HSE06+D3(BJ) gives an O vacancy near the a-Al₂O₃/monolayer-WSe₂ interface (4.3 Å into the amorphous Al2O3 from interface 2, at a site bonded to 3 Al) (remark: one site in one model; one charge is only metastable; the glass itself may hold the carrier; includes a wider rearrangement of the stack; the defect moves or rebonds away from this site; not converged with the cell's size; a lower structure may be missing; this method missed its lab check) a transition level above valence band of monolayer WSe2 (+2/0) of 2.12 eV, a transition level below conduction band of monolayer WSe2 (+2/0) of -0.38 eV, a transition level above valence band of amorphous Al2O3 (+2/0) of 4.41 eV and a transition level below conduction band of amorphous Al2O3 (+2/0) of 1.03 eV.
TASK gives the hydrogen interstitial (H_i) in the vicinity of the monolayer WSe₂/a-HfO₂ interface (4.0 Å into the amorphous HfO2 from interface 1, bonded to 1 O at charge +1, bonded to 2 Hf at charge -1) (remark: one site in one model; the same calculation in HSE06 missed its lab check) a transition level above valence band of monolayer WSe2 (+1/-1) of 0.92 eV.